DFT results

Crystal & Case & Theory & Remark & Result \\
\hline
Si3Ge (P-4m2) with In on 12.5% of the Ge sites (1.5×10²¹ cm⁻³) & ordered alloy, periodic array of neutral dopants, at the undoped r2SCAN lattice, no spin-orbit coupling & DFT-r2SCAN & the same calculation in HSE06 missed its lab check & optical hole mass with E$_F$ shifted rigidly in the undoped host bands to give the same hole count 0.373 m0; unscreened plasma frequency ħω_p (rigid-band model of the undoped host, same hole density) 2.36 eV \\
In-doped SiGe (F-43m, 8.7×10²⁰ cm⁻³, 3.7% of Si sites substituted) & periodically doped ordered alloy, neutral impurities, r2SCAN cell parameters from before doping, excluding SOC & TASK on r2SCAN geometries & the same calculation in HSE06 missed its lab check & optical hole mass with E$_F$ shifted rigidly in the undoped host bands to give the same hole count 0.301 m0; unscreened plasma frequency ħω_p (rigid-band model of the undoped host, same hole density) 1.99 eV \\
Si$_3$Ge:P (space group P-4m2, 4.17% of Si sites, [P] = 1.5×10²¹ cm⁻³) & ordered alloy, periodic array of neutral dopants, site beside 4 Si, at the undoped r2SCAN lattice, site symmetry -42m, no spin-orbit coupling & LAK on r2SCAN geometries & the same calculation in HSE06 missed its lab check; another form is close in energy, and other methods may prefer it; the sampled k-points may miss some valleys & optical effective mass for the same electron doping modelled by a uniform neutralising background instead of dopants 0.473 m0; unscreened plasma frequency of the undoped host with the same number of electrons in a jellium background 2.10 eV \\
B-substituted Si$_3$Ge (P-4m2, 0.694% of Si atoms replaced, dopant density 2.5×10²⁰ cm⁻³) & ordered alloy, periodic array of neutral dopants, site beside 4 Si, at the undoped r2SCAN lattice, site symmetry -42m, no spin-orbit coupling & DFT-r2SCAN & the same calculation in HSE06 missed its lab check; another form is close in energy, and other methods may prefer it & optical hole mass with E$_F$ shifted rigidly in the undoped host bands to give the same hole count 0.317 m0; unscreened plasma frequency ħω_p (rigid-band model of the undoped host, same hole density) 1.05 eV \\
Si (Fd-3m) with B on 1.85% of the Si sites (9.2×10²⁰ cm⁻³) & periodic array of neutral dopants, at the undoped r2SCAN lattice, no spin-orbit coupling & TASK on r2SCAN geometries & the same calculation in HSE06 missed its lab check & optical hole mass with E$_F$ shifted rigidly in the undoped host bands to give the same hole count 0.338 m0; unscreened plasma frequency ħω_p (rigid-band model of the undoped host, same hole density) 1.93 eV \\
2H-MoSe2 (P63/mmc) with Nb on 4.17% of the Mo sites (6.7×10²⁰ cm⁻³) & bulk layered crystal, periodic array of neutral dopants, at the undoped r2SCAN+rVV10 lattice, no spin-orbit coupling & TASK on r2SCAN+rVV10 geometries & the same calculation in HSE06 missed its lab check & optical hole mass with E$_F$ shifted rigidly in the undoped host bands to give the same hole count 0.949 m0; unscreened plasma frequency ħω_p (rigid-band model of the undoped host, same hole density) 0.989 eV \\
Ga-substituted Si$_3$Ge (P-4m2, 6.25% of Ge atoms replaced, dopant density 7.5×10²⁰ cm⁻³) & periodically doped ordered alloy, neutral impurities, r2SCAN cell parameters from before doping, excluding SOC & TASK on r2SCAN geometries & the same calculation in HSE06 missed its lab check & optical hole mass with E$_F$ shifted rigidly in the undoped host bands to give the same hole count 0.315 m0; unscreened plasma frequency ħω_p (rigid-band model of the undoped host, same hole density) 1.82 eV \\
Fd-3m Si with [As_Si] = 1.5×10²¹ cm⁻³ (3.12% of lattice sites) & neutral dopants in a periodic supercell, undoped r2SCAN lattice parameters, without SOC & LAK on r2SCAN geometries & the same calculation in HSE06 missed its lab check & optical effective mass of the undoped host in the rigid-band approximation at the same electron concentration 0.388 m0; unscreened plasma energy E$_p$ for an equal density of conduction electrons in the frozen band structure of the undoped crystal 2.35 eV \\